According to HSE06 hybrid DFT, Lu on Hf's site next to W on Hf's site in monoclinic HfO2 (P21/c) (charge -1, spin 1, about C1 symmetry, nucleus: O with 2 Hf at 2.04 to 2.10 Å and 1 W at 2.07 Å, 2.07 Å from the atom with the most spin) has a ¹⁷O Fermi contact term of 2.40 MHz, an electron–nuclear dipolar coupling constant T for ¹⁷O (A∥ = A_iso + 2T) of -2.85 MHz, a ¹⁷O nuclear quadrupole coupling e²Qq/h of -2.95 MHz, an asymmetry of the EFG tensor of 0.41, a Voronoi spin population of the atom of 0.081 electrons and a s-orbital spin population in the atom's PAW sphere of -0.001 electrons.

At the PBEsol on HSE06 geometries level, Y on Al's site next to Zn on Al's site in alpha-Al2O3 (R-3c) (charge +1, spin 1, about C1 symmetry, nucleus: O with 4 Al at 1.86 to 2.00 Å, 4.7 Å from the atom with the most spin) shows a ¹⁷O Fermi contact term of -3.58 MHz, an electron–nuclear dipolar coupling constant T for ¹⁷O (A∥ = A_iso + 2T) of -7.82 MHz, a ¹⁷O nuclear quadrupole coupling e²Qq/h of 1.09 MHz and a Voronoi spin population of the atom of 0.095 electrons.

According to HSE06 hybrid DFT, F on O's site next to Ga on Hf's site in HfZrO4 (Pc) (polar orthorhombic phase, Hf and Zr in alternate (001) planes, charge +1, spin 1/2, on the O site with 2 Hf and 1 Zr at a mean 2.11 Å, about C1 symmetry, nucleus: O with 1 Hf at 2.05 Å and 2 Zr at 2.05 to 2.17 Å, 2.76 Å from the atom with the most spin) (remark: a lower, rearranged state exists) has a ¹⁷O Fermi contact term of -7.70 MHz, an electron–nuclear dipolar coupling constant T for ¹⁷O (A∥ = A_iso + 2T) of -5.66 MHz, a ¹⁷O nuclear quadrupole coupling e²Qq/h of -1.39 MHz, an asymmetry of the EFG tensor of 0.30, a Voronoi spin population of the atom of 0.030 electrons and a s-orbital spin population in the atom's PAW sphere of 0.001 electrons.

At the HSE06 hybrid DFT level, the complex formed by Zn substituting for Ga and N substituting for O (Zn_Ga–N_O) in β-Ga₂O₃ (C2/m) (charge +3, spin 1/2, on the Ga site with 4 O at a mean 1.84 Å and the O site with 3 Ga at a mean 1.91 Å, about Cs symmetry, nucleus: O with 1 Zn at 1.92 Å and 3 Ga at 1.94 to 2.00 Å, 2.6 Å from the atom with the most spin) shows a ¹⁷O Fermi contact term of -1.97 MHz, an electron–nuclear dipolar coupling constant T for ¹⁷O (A∥ = A_iso + 2T) of -4.15 MHz, a ¹⁷O nuclear quadrupole coupling e²Qq/h of -1.58 MHz, an asymmetry of the EFG tensor of 0.51, a Voronoi spin population of the atom of 0.022 electrons and a p-projected spin magnetization within the atom's PAW sphere of 0.019 electrons.